DFT results

Within r²SCAN, ordered Rb₀.₇₅Na₀.₂₅Pb (Cmcm, No. 63) is found to have an energy above the convex hull of 0.0 meV per atom, a cohesive energy (E_coh) of 2.18 eV per atom, a crystallographic density D_x of 5.49 g/cm^3 and a ΔE_f with SOC of -0.380 eV per atom. Mg₂RuH₆ (Fm3̄m, No. 225) was studied in r²SCAN, where its DOS effective mass m_d* of the conduction band equals 2.4 m_0, its 300 K effective density of conduction-band states N_C equals 9.1e+19 per cm³, its energy offset of the second conduction band from the first equals 2.39 eV, its hole effective mass m_h* equals 8.7 m_0, its valence-band density-of-states effective mass equals 37 m_0 and its N_V (300 K) equals 5.7e+21 per cm³. YInSe₂ (R3m, No. 160) was studied in r2SCAN+rVV10, where its DOS effective mass m_d* of the conduction band equals 1.3 m_0, its 300 K effective density of conduction-band states N_C equals 3.6e+19 per cm³, its energy offset of the second conduction band from the first equals 0.66 eV, its hole effective mass m_h* equals 0.26 m_0, its valence-band density-of-states effective mass equals 0.29 m_0 and its N_V (300 K) equals 3.8e+18 per cm³. Within r²SCAN, La₄Ni₃Pd (Pmm2, No. 25) is found to have an imaginary part of the interband dielectric function at 0.5 eV of 39, an imaginary part of the interband dielectric function at 0.75 eV of 27, an imaginary part of the interband dielectric function at 1 eV of 23, an imaginary part of the interband dielectric function at 1.25 eV of 22, an imaginary part of the interband dielectric function at 1.5 eV of 24 and an imaginary part of the interband dielectric function at 2 eV of 20. KPHSe₃ (C2/m, No. 12) was studied in r2SCAN+rVV10, where its mean energy of the filled selenium 4p states measured from the valence band edge equals -2.43 eV. Fe₄NiIr₇ (P3̄m1, No. 164) was studied in r²SCAN, where its average atomic basin volume of iron from Bader analysis equals 10.2 Å^3, its average atomic basin volume of nickel from Bader analysis equals 10.4 Å^3 and its average atomic basin volume of iridium from Bader analysis equals 15.6 Å^3. Within r²SCAN, Cu₅InGe (P4/mmm, No. 123) is found to have a mean net atomic charge of Cu from Bader analysis of -0.03 e, a mean net atomic charge of In from Bader analysis of 0.29 e and a mean net atomic charge of Ge from Bader analysis of -0.14 e. Within HSE06, Li₅Mn₃O₈ (P1, No. 1) is found to have a largest absolute integrated magnetization in any Mn atomic sphere of 3.31 μB. Ir₂O₂F₃ (C2/c, No. 15) was studied in r²SCAN, where its NN Ir–O separation equals 1.95 Å and its NN Ir–F separation equals 2.02 Å. LiTiO₂ (P1̄, No. 2) was studied in r2SCAN+U, where its Curie-Weiss temperature θ_CW equals -38 K. WFe₄Ru (F4̄3m, No. 216) was studied in r²SCAN, where its L* equals 83, its redness (a*) equals 1, its CIE b* equals 5 and its CIE 1976 a,b chroma equals 5. Within r²SCAN, W2PdPt8 (C2/m) is found to have a theoretical band gap of 0.00 eV. Tl₃Pr₂NdTe₆ (C2/m, No. 12) was studied in r2SCAN+rVV10, where its formation enthalpy equals -1.25 eV per atom. Within r²SCAN, RbSbBrF₃ (P1̄, No. 2) is found to have a hole effective mass m_h* at 16° from [010] of 2.2 m_0 and a hole eff. mass (4° from a) of 9.8 m_0. BaAu4Al8Si (P4mm) was studied in r²SCAN, where its n(Si 3p) per atom summed over filled states equals 3.4 and its normalized first moment of the occupied Si 3p projected density of states about E_F equals -3.01 eV. Within r2SCAN+rVV10, the 119Sn Mössbauer effect in K₂Y₄Sn₂S₁₁ (P4/ncc, No. 130) is found to have a Sn isomer shift δ (vs. CaSnO₃ or SnO₂) of 1.32 mm/s, a Mössbauer quadrupole splitting of tin of -0.65 mm/s, a Sn-site V_zz of 7.39 ×10²¹ V/m² and a η of the EFG at Sn of 0.62. Within HSE06, CuMn3Br8 (C2/m) is found to have a theoretical minimum vertical gap between the valence and conduction bands of 1.36 eV. Within HSE06, KN₂ (C2/m, No. 12) is found to have a theoretical band gap of 0.72 eV. KZnAuTe₂ (Cmme, No. 67) was studied in r2SCAN+rVV10, where its mean net atomic charge of K from Bader analysis equals 0.84 e, its mean net atomic charge of Zn from Bader analysis equals 0.59 e, its mean net atomic charge of Au from Bader analysis equals -0.24 e and its mean net atomic charge of Te from Bader analysis equals -0.59 e. NbPt₅Al₄ (Pmmm, No. 47) was studied in r²SCAN, where its formation enthalpy equals -0.93 eV per atom. The 151Eu Mössbauer effect in Eu₃Ag₂ (P4/mbm, No. 127) was studied in r²SCAN, where its average isomer shift relative to EuF₃ equals -6.4 mm/s. Within r²SCAN, CaAgAuSn (F4̄3m, No. 216) is found to have a reflectivity for light of wavelength 450 nm of 57 %, a reflectivity for light of wavelength 550 nm of 77 %, a reflectivity for light of wavelength 633 nm of 80 % and a reflectivity for light of wavelength 650 nm of 80 %. Within r²SCAN, Tl4CdV5O15Cl (P4) is found to have a theoretical band gap of 2.00 eV. Within r2SCAN with spin–orbit coupling, RbCuThTe3 (Cmcm) is found to have a SOC-induced valence-band spin splitting of 0.00 meV, a valence-band linear Rashba/Dresselhaus spin-splitting coefficient of 0.00 eV Å, a conduction-band spin splitting of 0.00 meV and a CB spin-splitting coefficient α of 0.00 eV Å.